Compound; Space group; Theory; Result
LuBi7V24O72; C2; HSE06; calculated band gap including spin-orbit coupling 3.72 eV
Bi1 I2 La1 O2; Pmma; optB86b-vdW; volume per atom 25.4 Å^3/atom